Calculations on an O atom (bonded to 3 In and 1 Zn at 1.97 to 2.21 Å) in amorphous form of InGaZnO<sub>4</sub> (pristine structure from quench run 3) with HSE06 on r2SCAN geometries (remark: such values missed their lab check; a learned potential made the glass) yield a quadrupole coupling C_Q of ¹⁷O of 3.29 MHz.